Computed values

| compound | symmetry | functional | volume [Å³ per atom] |
|---|---|---|---|
| orthorhombic TaNbTiN3 | No. 38 | PBEsol | 10.3 |